Compound & Space group & System & Method & Strain-induced change in total energy [meV/atom] & Average in-plane normal stress (+ tensile, − compressive) [GPa] \\
\hline
copper indium gallium selenide (Cu$_{3}$In$_{2}$GaSe$_{6}$) & P-4m2 & +1% equibiaxial strain in (001) & revPBE+D3(BJ) & 0.355 & 0.597 \\